Computed values

We ran PBEsol on HSE06 geometries on the point defect Hg_Ga in GaN (charge 0, spin 1/2, about Cs symmetry, nucleus: Ga with 4 N at 1.93 to 1.94 Å, 1.94 Å from the atom with the most spin, mean of 2 alike) (remark: the isotropic part lacks core polarization) and found that its isotropic hyperfine parameter a(⁶⁹Ga) is -52.4 MHz and its anisotropic part (A∥ − a_iso)/2 of the ⁶⁹Ga hyperfine interaction is 1.82 MHz.

When the point defect Cd_Ga in beta-Ga₂O₃ in C2/m (charge 0, spin 1/2, on the Ga site with 6 O at a mean 2.00 Å, about C1 symmetry, nucleus: Ga with 6 O at 1.94 to 2.03 Å, 2.02 Å from the atom with the most spin) is calculated with r²SCAN on HSE06 geometries (remark: the isotropic part lacks core polarization; in a test radical the isotropic part was over 25% off the all-electron value), the isotropic hyperfine parameter a(⁶⁹Ga) is -42.5 MHz and the anisotropic part (A∥ − a_iso)/2 of the ⁶⁹Ga hyperfine interaction is 0.17 MHz.